Simulation summary

PbGe4Se5 [P3m1] by vdW-DF3-opt2 → calculated band gap E_g 0.3 eV